Computed values

1. reaction Ir(MeCp)(cod)* + O* → Ir(cyclo[CCH2CH2CHCHCH2CH2CH])(MeCp)* + OH* on Ir(100), cod: 1,5-cyclooctadiene: harmonic transition-state theory on RPBE//rev-vdW-DF2 (remark: a lower path, on which other bonds change too, may exist) log10 of the forward reaction rate per site in s⁻¹ at unit coverages and 200 °C 4.1, log10 of the forward reaction rate per site in s⁻¹ at unit coverages and 300 °C 5.6, log10 of the forward reaction rate per site in s⁻¹ at unit coverages and 400 °C 6.7
2. reaction Rh(EtCp)(cod)* → Rh(cod)* + (EtCp)* on Rh(111) precovered with 10.2 H per nm², 1.57 nm² cell, cod: 1,5-cyclooctadiene: harmonic transition-state theory on rev-vdW-DF2 (remark: this method missed its lab check on clean surfaces' barriers; the path may rise further; only an estimate, as no saddle converged; may be too fast, as any rise to the separated fragments isn't counted) log10(kf/s⁻¹) at 200 °C 8.0, log10(kf/s⁻¹) at 300 °C 8.7, log10(kf/s⁻¹) at 400 °C 9.2
3. Ru(acac)(CO)2* dissociation on Ru(10-15) (forming Ru(CO)2* + acac*), acac: acetylacetonate: harmonic transition-state theory on RPBE//rev-vdW-DF2 (remark: the barrier may be too low, as DFT didn't follow the whole path) log10(kf/s⁻¹) at 200 °C 10.6, log10(kf/s⁻¹) at 300 °C 11.0, log10(kf/s⁻¹) at 400 °C 11.3, log10(k_rev/s⁻¹) at 300 °C, per site at unit coverages 5.4
4. the reaction Mo(C6H6)2* → Mo(C6H6)* + C6H6* on Mo(110) precovered with 11.4 O per nm², 1.75 nm² cell: harmonic transition-state theory on rev-vdW-DF2 (remark: this method missed its lab check on clean surfaces' barriers; includes a transfer of charge that depends on the cell, and is probably overstated; the layer has a lower arrangement that the search missed; the path may rise further; only an estimate, as no saddle converged) log10(kf/s⁻¹) at 200 °C 5.2, log10(kf/s⁻¹) at 300 °C 6.5, log10(kf/s⁻¹) at 400 °C 7.3